First-principles data

Compound; Case; Functional; Remark; ¹¹⁵In nuclear quadrupole coupling constant (C_Q) [MHz]
low-density non-crystalline InGaZnO4 (mass density 5.24 g/cm³); In atom (bonded to 5 O at 2.01 to 2.21 Å), no defects, quench #2; r2SCAN with semicore states; "such values missed their lab check, which had only other elements; a learned potential made the glass"; -375